CoMo2 (I4/mcm)
functional: r²SCAN
Im ε_inter at ħω = 0.5 eV: 84
Im ε_inter at ħω = 0.75 eV: 58
Im ε_inter at ħω = 1 eV: 50
Im ε_inter at ħω = 1.25 eV: 46
Im ε_inter at ħω = 1.5 eV: 44
Im ε_inter at ħω = 2 eV: 36